Computed values

F6 Li2 Sn1 [P-31m, No. 162], on the lattice of Li2PbF6
functional: SevenNet-0 (machine-learned potential)
Hill shear modulus: 25.50 GPa
Hill-averaged Young's modulus: 63.29 GPa
C11: 72.69 GPa
C12: 21.26 GPa
C13: 24.07 GPa
C33: 83.21 GPa

Al3 B1 Co6 Y2 [P-6m2, No. 187], -3% uniaxial strain along [0001], other dimensions held
functional: HSE06 hybrid DFT
remark: doubtful
spin polarization near E_F: 54.65 %
strain energy per atom: 8.306 meV/atom
tension-positive uniaxial stress: -5.616 GPa

V5Ir [Cmmm], at 4 GPa
functional: r2SCAN meta-GGA
calculated bandgap: 0.00 eV

Ge1 La1 Ru1 Si1 [P21/m, No. 11]
functional: HSE06 hybrid DFT
Debye temperature (elastic): 369.7 K

Au4 Co1 Ru4 [I4/mmm, No. 139], -3.6% biaxial strain in the (100) plane, other dimensions held
functional: optB88-vdW
D(E) averaged from about 0.2 eV below to about 0.2 eV above E_F: 1.169 states/eV per atom
spin polarization near E_F: -24.39 %
largest local magnetic moment (spin contribution): 1.670 Bohr magnetons

As3 Ga4 In3 P4 [R3m, No. 160]
functional: DFT (PBEsol)
volume per atom: 23.5 Å³ per atom

Ag1 Ga1 Zr1 [P63/mmc, No. 194], on the lattice of ZrCuGa
functional: r2SCAN meta-GGA
mean nearest-neighbor separation: 2.587 Å
mean distance between the silver site and the 3 closest atoms: 2.424 Å

Au6 Nb1 Ta1 Zn4 [P4/mmm, No. 123], at 15 GPa
functional: OFR2
calculated bandgap: 0.00 eV

C1 O2 [P42/mnm, No. 136], at 3 GPa
functional: DFT-LDA
calculated bandgap: 6.12 eV

Al1 Ni1 Ru2 [Fm-3m, No. 225]
functional: r2SCAN meta-GGA
cell parameter a: 5.883 Å
mass density: 9.391 g/cm3
mean nearest-neighbor separation: 2.547 Å
shortest bond length from Ni to its first coordination sphere: 2.547 Å
distance from Ni to its farthest first-shell neighbor: 2.547 Å

Al1 Cs3 F6 [I4/mmm, No. 139]
functional: rSCAN
remark: doubtful: it includes the strain energy of another functional's geometry
E_form: -3.33 eV per atom

Nb1 Pt1 Ta1 Te6 [Cm, No. 8], +1.5% biaxial strain in the (001) plane
functional: r²SCAN+rVV10
distance from Te to its farthest first-shell neighbor: 2.948 Å
lattice strain perpendicular to the (001) planes: -0.463 %

Hf2 Pt1 Se10 Zr2 [P3m1, No. 156], -0.75% uniaxial strain along [11-20]
functional: HSE06 hybrid DFT
calculated minimum direct band gap: 1.499 eV

CuAg2NbS3Te [Cc]
functional: HSE06 hybrid DFT
E_form: -0.58 eV per atom

Ba4 Co1 [Pm-3m, No. 221]
functional: DFT (PBEsol)
E_form: 0.24 eV per atom

Hf1 Mg1 O7 Si2 [C2, No. 5]
functional: r2SCAN meta-GGA
onset energy of strong light absorption (abs. coeff. 10/μm): 6.497 eV
reflectivity R(λ = 589 nm): 7.568 %
optical constant n at 589 nm: 1.759
k at 589 nm: 0.000
optical constant n at 193 nm: 2.284
k at 193 nm: 0.104

Cr1 F5 Ti1 [Immm, No. 71]
functional: r2SCAN meta-GGA
volume per atom: 13.8 Å³ per atom

Hg1 K1 N3 O6 [R3, No. 146]
functional: BEEF-vdW
remark: doubtful
reciprocal of the direction-averaged inverse hole effective mass: 1.587 mₑ

As1 B2 In2 Sb3 [P3m1, No. 156]
functional: rev-vdW-DF2
calculated bandgap: 0.00 eV

Mo2Cr2C3 [C2/m], -1.5% uniaxial strain along [010]
functional: r2SCAN meta-GGA
distance from C to its farthest first-shell neighbor: 2.177 Å
avg. transverse strain ε_T: 0.355 %

Hg1 Pb3 S3 Se1 [Pmmm, No. 47]
functional: TASK
D(E) averaged from about 0.2 eV below to about 0.2 eV above E_F: 0.030 states/eV per atom

Ga1 In1 Se2 [R-3m, No. 166]
functional: HISS
remark: doubtful: it includes the strain energy of another functional's geometry
ΔE relative to the P4/mmm configuration: -51.14 meV/atom

As1 Li1 S1 Se1 [Cm, No. 8], -1% biaxial strain in the (100) plane
functional: r2SCAN meta-GGA
volume per atom: 20.3 Å³ per atom

Ni3 Sb2 [Ibam, No. 72], +1% biaxial strain in the (001) plane
functional: HISS
D(E) averaged from about 0.2 eV below to about 0.2 eV above E_F: 0.296 states/eV per atom
strain energy per atom: 2.020 meV/atom
mean in-plane normal stress in the tension-positive convention: 2.123 GPa